hexagonal La₂O₃(0001) hydroxylated to 10.0 OH groups/nm², C atom (in C6H16HfN2; bonded to 3 H and N; one of 2 alike) of the adsorbed product of the step O-H* + O-Hf(NEtMe)3* → (O)2Hf(NEtMe)2* + HNEtMe (earlier: Hf(NEtMe)4 binds at O-H and loses NEtMe as HNEtMe), coverage 0.83 per nm²
functional: r2SCAN+rVV10
remark: one of several forms of this termination; the surface is metastable, as it has a lower form; the product may have lower forms
d(C–H): 1.10 Å
d(C–N): 1.45 Å
height z (z = 0 at the top heavy atom of the adsorbate-free surface): 2.4 Å

gaseous ZnCl(OtBu)⁻, doublet, anion of: (tert-butoxo)chlorozinc
functional: ωB97X-D3(BJ)
zero-point energy correction: 3.425 eV

non-crystalline InGaZnO₄ formed by cooling at 270 kelvin per picosecond, O atom (bonded to 1 In, 1 Ga and 1 Zn; 2.70 Å from the defect) at interstitial H (charge -1; as a hydroxyl; nearest metals Ga at 2.4 Å, In at 2.5 Å, Zn at 2.5 Å, In at 2.8 Å and In at 2.8 Å)
functional: HSE06 on r2SCAN geometries
remark: such values missed their lab check; a learned potential made the glass; metals trap two of the electrons, and in HSE06 such forms are almost never as stable as charge +1; includes a lasting rearrangement of the glass
¹⁷O QCC (C_Q): 4.50 MHz

reaction Ir(acac)3* → Ir(acac)2* + acac* on Al/Ir-terminated IrAl(110), acac: acetylacetonate
functional: r2SCAN+rVV10//rev-vdW-DF2
remark: this method puts whole depositions too far uphill
energy of reaction with all species adsorbed separately: -2.67 eV

4H-SiC (No. 186), Li on the C site (Li_C), 4H polytype, quasi-cubic (k) C site, charge -1, Li relaxed off the site, like an interstitial beside a vacancy, no free-carrier scattering, 1e20 defects/cm³, averaged over directions
functional: HSE06 (partly with r2SCAN force constants) + T-matrix and Boltzmann transport
remark: the same calculation in r2SCAN missed its lab check on dopants that give free carriers; the defect's scattering is probably a little low; from a small supercell, whose images affect the defect strongly
κph at 300 K for a 20 nm phonon-boundary scattering length: 21.9 W/(m·K)
κph at 300 K for a 100 nm phonon-boundary scattering length: 44.2 W/(m·K)
κph at 300 K for a 1000 nm phonon-boundary scattering length: 90.9 W/(m·K)

amorphous In-Ga-Zn-O (In:Ga:Zn = 1:1:4), O atom (bonded to 4 Zn; 3.23 Å from the defect) at an O vacancy (charge 0; the missing O was bonded to 4 Zn; nearest metals Zn at 1.5 Å, Zn at 1.8 Å, Zn at 1.9 Å, Zn at 3.2 Å and Zn at 3.3 Å)
functional: HSE06 on r2SCAN geometries
remark: such values missed their lab check; a learned potential made the glass
¹⁷O QCC (C_Q): -1.88 MHz

amorphous In-Ga mixed oxide with a molar In-to-Ga ratio of 1:5, O atom (bonded to 3 Ga; 2.61 Å from the defect) at interstitial H (charge -1; as H on metal; nearest metals Ga at 1.5 Å, Ga at 2.5 Å, In at 2.5 Å, Ga at 3.0 Å and Ga at 3.2 Å)
functional: r2SCAN
remark: such values missed their lab check; a learned potential made the glass; usually not the lowest form at this charge; includes a lasting rearrangement of the glass
¹⁷O QCC (C_Q): 6.67 MHz
ηQ: 0.19

gas-phase ion-pair formation e⁻ + Ti(NH2)2(NMe2) → Ti(NH2)(NMe2)⁺ + NH2⁻ + e⁻
functional: B2GP-PLYP-D3(BJ)//ωB97X-D3(BJ)
remark: not checked against measurements
thermochemical threshold at 0 K: 9.43 eV

orthorhombic Hf₀.₅Zr₀.₅O₂(100) film on an amorphous SiO₂ substrate, O atom (bonded to 2 Zr at 2.01 to 2.20 Å and 1 Hf at 2.11 Å; 3.0 Å from the defect's centre; 1.8 Å into the orthorhombic Hf0.5Zr0.5O2 from the interface) at an O vacancy (charge -1; spin moment 1 μB; 0.3 Å into the orthorhombic Hf0.5Zr0.5O2 from the interface) in a stack
functional: PBEsol ΔSCF on HSE06 geometries
remark: atoms' shifts narrowly missed their lab check; one small model of the interface; the alloy is an ordered stand-in
initial-state part of the O 1s shift (relative to the mean line inside the orthorhombic Hf0.5Zr0.5O2 without the defect): -0.22 eV
final-state relaxation contribution to the O 1s binding energy shift relative to the average for atoms inside pristine orthorhombic Hf₀.₅Zr₀.₅O₂: -0.02 eV

otherwise clean Si(001)-2×1 with one Ga atom at the nearest like top-layer site not bonded to the site, reaction H* + H* → H2(g) (recombinative desorption) at neighbouring atoms of two dimers in one row (Si-H and Si-H), 2.36 nm² cell
functional: r2SCAN+rVV10
remark: not checked against measurements; a bare dimer is flat rather than buckled in some state
energy change of reaction, final state = separated products: 1.96 eV
reaction energy with products still adsorbed: 2.14 eV

amorphous In-Ga-Zn-O (In:Ga:Zn = 4:1:1), In atom (neighbours O at 2.05, 2.14, 2.15, 2.17 and 2.19 Å; nearest metal In at 3.25 Å; 5.21 Å from the defect) at an O vacancy holding one H (charge 0; as H on metal; the missing O was bonded to 3 In and 1 Ga; nearest metals In at 2.1 Å, In at 2.4 Å, Ga at 2.6 Å, In at 3.0 Å and In at 3.0 Å)
functional: LAK on r2SCAN geometries
remark: not checked against measurements; a learned potential made the glass; the isotropic part lacks core polarization; this form is never the stable one in HSE06
¹¹⁵In hyperfine tensor average (Axx + Ayy + Azz)/3: 55.9 MHz
smallest-magnitude principal value of the ¹¹⁵In hyperfine tensor: 52.9 MHz
¹¹⁵In hyperfine coupling tensor principal component (intermediate in magnitude): 53.0 MHz
principal hyperfine parameter Aii of ¹¹⁵In (largest in magnitude): 61.7 MHz

SrAs₃ (No. 12), r2SCAN structure, axes c < b < a
functional: PBEsol + Boltzmann transport with a constant relaxation time
remark: the same calculation in r2SCAN missed its lab check on Hall coefficients for a constant mean free path; without dispersion, so weakly bound layers or chains may lie too far apart; the mean Hall coefficient's sign depends on the scattering that is assumed; so anisotropic that a polycrystal's value can lie far from the mean
ordinary Hall coefficient R0 in the weak-field limit at 295 K, averaged over directions (negative for electron-like carriers): 5.78 ×10⁻¹⁰ m³/C

amorphous HfO2 with 6.7 OH per nm², surface Hf atom (bonded to 6 O, and to N of the adsorbate; 3.2 Å below the adsorbate-free surface's top heavy atom) beside intact adsorbed pyridine, coverage 0.84 per nm²
functional: r2SCAN+rVV10
remark: one small patch, and a learned potential made the glass
d_min(Hf–O): 2.01 Å
longest Hf-O bond distance: 2.30 Å
Hf–N bond length to the adsorbate: 2.52 Å

amorphous-phase Si₄O₅N₂, reaction Si-O + H2O → Si-OH + H-O of one molecule with one Si-O bond, at one 1.62 Å bond picked as typical, with the attacked Si bonded to 4 O, and the leaving O to 2 Si at an angle of 128° to the bond
functional: transition-state theory on r2SCAN+rVV10
remark: not checked against measurements; a learned potential made the glass; the highest of 2 saddles; no tunnelling or back reaction
log10 of the attempt frequency in s⁻¹ at 900 °C, including the zero-point energy factor: 12.6

MeCHO adsorbed on amorphous SiO2 with 4.1 Si-CH3 per nm², coverage 0.69 per nm², intact
functional: HSE06-D3//r2SCAN+rVV10
remark: not checked against measurements; one small patch, and a learned potential made the glass; at best metastable, as a reacted form is lower in r2SCAN+rVV10
binding energy to the surface (negative if bound): -0.53 eV

solution-phase equilibrium H₃SiO₄⁻ + [Cd(H₂O)₇]²⁺ ⇌ [Cd(H₃SiO₄)(H₂O)₅]⁺ + 2 H₂O (solvent: water), ligand, in any protonation state: silicate
functional: r2SCAN-D4/SMD//B3LYP-D4 with 12 explicit outer waters
remark: the same calculation in ωB97M-V/SMD missed its lab check; the method's mean absolute error on like measurements is 1.9 log units
log10 of the stability constant at 25 °C: 3.0

bare TiN(100), reaction [C5H7O2]* + Ru(chd)(CO)3 → [C5H7O2]Ru(chd)(CO)2* + CO (Ru(chd)(CO)3 = tricarbonyl(1,3-cyclohexadiene)ruthenium) at a full inhibitor layer of acetylacetone (enol) (bound by Hacac → C5H7O2* + ½ H2; 3.4 per nm²), less one molecule per cell,, 1.78 nm² cell
functional: optB88-vdW//r2SCAN+rVV10
remark: not checked against measurements; from a constrained structure, not a true saddle; its electronic state is in doubt
energy barrier with respect to the adsorbed state: 2.42 eV

amorphous In-Ga-Zn-O (In:Ga:Zn = 3:1:2), O atom (neighbours Ga at 1.90 Å (which has 4 O), Zn at 1.98 Å (4 O), In at 2.13 Å (5 O); 1.72 Å from the defect) at an O vacancy (charge +2; the missing O was bonded to 3 In and 1 Ga; nearest metals Ga at 2.2 Å, In at 2.3 Å, In at 2.4 Å, In at 2.5 Å and Zn at 3.2 Å)
functional: LAK on r2SCAN geometries
remark: such values missed their lab check; a learned potential made the glass
¹⁷O QCC (C_Q): 2.18 MHz
ηQ: 0.71

[Cu(C₄H₄O₆)(H₂O)₃]⁰(aq), octahedral, doublet, ligand bound by 1 alcohol OH and 2 carboxyl O, protonated at alcohol O and coordinated alcohol O; ligand, in any protonation state: L-tartrate
functional: B3LYP-D4/C-PCM with no outer waters
harmonic frequency of the highest-energy normal mode: 3844 cm^-1

otherwise H-covered InN(0001), reaction H2(g) + CH3* → H* + CH4(g) (exchange with a surface group; the molecule's H atom bonds to the surface group's C atom, and the rest of the molecule stays on the surface) at a surface In atom, H on three top atoms in four, a neighbouring In bears H, 1.30 nm² cell
functional: transition-state theory on rev-vdW-DF2//r2SCAN+rVV10
remark: not checked against measurements
log10 of the gas-surface reaction rate in s⁻¹ per free site at a reactant gas pressure of 1 Torr and 400 °C: -3.3
log10 of the gas-surface reaction rate in s⁻¹ per free site at a reactant gas pressure of 1 Torr and 550 °C: -2.1
log10 of the gas-surface reaction rate in s⁻¹ per free site at a reactant gas pressure of 1 Torr and 700 °C: -1.3

gas-phase dissociative ionization e⁻ + ZnCl2(NHMe2) → ZnCl2 + HNMe2⁺ + 2 e⁻
functional: PBE0-D3(BJ)//ωB97X-D3(BJ)
remark: not checked against measurements
thermochemical threshold at 0 K: 9.10 eV

Al (No. 225), sulfur replacing aluminum at the intrinsic stacking fault on the (111) plane
functional: r2SCAN (VASP)
Q_Bader(S), site nearest the fault plane: -1.8 e
minimum S–Al separation for the site nearest the fault plane: 2.336 Å
S off-site displacement (site nearest the fault plane): 0.87 Å
net atomic charge of S from Bader analysis, far from the fault: -1.8 e
minimum S–Al distance far from the fault plane: 2.360 Å
off-site shift Δr(S) at a site remote from the fault: 0.64 Å

otherwise hydrogen-terminated Si(110) surface, reaction SiH2CH3* + H* → SiH2* + CH4(g) (elimination from an adsorbed fragment; the group's CH3 leaves with the other site's H) at two bonded surface atoms (Si-SiH2CH3 and Si-H), 1.25 nm² cell
functional: r2SCAN+rVV10
remark: other bonds change too; the path's product lies well above the lowest
difference in surface-normal dipole per cell, reacted surface without any gaseous product minus the step's starting surface (positive towards the vacuum): -0.07 e Å

the gas-phase dissociative electron attachment e⁻ + Ru(O)H2 → RuH2⁻ + O
functional: r2SCAN-D4//ωB97X-D3(BJ)
remark: not checked against measurements
thermochemical threshold at 0 K: 4.65 eV